Calculated properties

formula & space group & functional & mean Bader charge (Cu) [e] & mean Bader charge (Co) [e] & mean Bader charge (F) [e] \\
\hline
CoCu$_2$F$_8$ & #2 & r2SCAN+U+rVV10 & 1.62 & 2.01 & -0.66 \\